Simulation summary

- H/Si(001)-(2×1) (fully covered apart from the reacting sites), band of the Ge-H stretch of GeH2 bonded to two Si (the higher in wavenumber of 2 such; one mode per cell) at the reacting site before the step Cl* + H* → HCl(g) (with one atom from each of two neighbouring top atoms that aren't dimerised (GeH-Cl and GeH-H); each site atom also has an outer H), 2.4 nm² cell: r²SCAN+rVV10 harmonic wavenumber 2153 cm-1, anharmonic wavenumber (Morse estimate) 2075 cm-1, harmonic wavenumber with D in place of H 1533 cm-1
- OH-terminated α-cristobalite SiO$_2$(101) with 4.9 single Si-OH groups per nm², band of the antisymmetric deformation of CH3 bonded to N (mixed with the umbrella of CH3 bonded to N; 8 modes per cell) at the reacting site after the step O-H* + SiMe2(NMe2)2 → O-SiMe(NMe2)2* + CH4, 1.6 nm² cell: r²SCAN+rVV10 (remark: such values missed their lab check in r2SCAN+rVV10; the product may have lower forms) harmonic wavenumber (intensity-weighted mean) 1494 cm-1, harmonic wavenumber with D in place of H 1072 cm-1